* CuRh2 [P-3m1], neutral Cu vacancy, supercell size: 27 atoms, chemical potential limit: Rh-rich: r²SCAN+D3(BJ) E_form 1.91 eV
* AsSr2 [I4/mmm], neutral As self-interstitial, supercell size: 30 atoms, chemical potential limit: As-rich: DFT-LDA (remark: doubtful: it includes the strain energy of another functional's geometry) E_form -1.19 eV
* C5Sc8 [C2/m], neutral C vacancy (site 1 of 3), supercell size: 26 atoms, chemical potential limit: Sc-rich: HSE06 hybrid DFT (remark: doubtful: it includes the strain energy of another functional's geometry) E_form -0.75 eV
* AsCs4I [R-3m], neutral As vacancy, 24-atom cell, chemical potentials of the pure elements: DFT (PBEsol) E_form 1.75 eV
* Nb6S8Sn [P-3], neutral O in an interstitial position, 30-atom cell, chemical potentials of the pure elements: DFT (PBEsol) E_form -2.23 eV
* HgSe4SiTl2 [I-42m], neutral Si-on-Hg antisite, 32-atom cell, chemical potentials of the pure elements: r²SCAN+rVV10+SOC (remark: doubtful: it includes the strain energy of another functional's geometry) E_form 0.97 eV
* Ga2HgSe3Te [P1], neutral Ga vacancy (site 2 of 2), 35-atom cell, chemical potentials of the pure elements: DFT-LDA (remark: doubtful: it includes the strain energy of another functional's geometry) E_form 2.96 eV
* Ni6PdW [P4/mmm], neutral W vacancy, 32-atom cell, chemical potentials of the pure elements: DFT (PBEsol) E_form 2.76 eV
* CrGeV6 [Pm-3], neutral Ge-on-Cr antisite, 32-atom cell, chemical potentials of the pure elements: HSE06 hybrid DFT (remark: doubtful: it includes the strain energy of another functional's geometry) E_form -3.04 eV
* C6Ti5Zr [C2/m], neutral Ti vacancy (site 2 of 3), 36-atom cell, chemical potentials of the pure elements: DFT (PBEsol) E_form 9.05 eV
* CsCdTlCl6 [P312], neutral Cl vacancy, 27-atom cell, from the pure elements: AM05 (remark: doubtful: it includes the strain energy of another functional's geometry) E_form 1.34 eV
* GeScZn2 [P4/mmm], neutral Ge vacancy, 32-atom cell, chemical potentials of the pure elements: r2SCAN meta-GGA (remark: doubtful) E_form 1.87 eV
* MnAu5Zn2 [Pbam], neutral Mn-on-Zn antisite, 32-atom cell, from the pure elements: PET-OMat-S (machine-learned potential) E_form 0.33 eV
* Al3B2Ru4 [P4/mmm], neutral Al vacancy (next to 2 Al, 4 B and 8 Ru), 36-atom cell, chemical potentials of the pure elements: DFT (PBEsol) E_form 2.59 eV
* In3SbSe2 [I4/mmm], neutral Sb vacancy, 30-atom cell, chemical potentials of the pure elements: DFT (PBEsol) E_form 1.04 eV
* NiPd2Sc3Sn3 [P-62m], neutral Sn-on-Pd antisite, 27-atom cell, chemical potentials of the pure elements: HSE06 hybrid DFT (remark: doubtful: it includes the strain energy of another functional's geometry) E_form 2.65 eV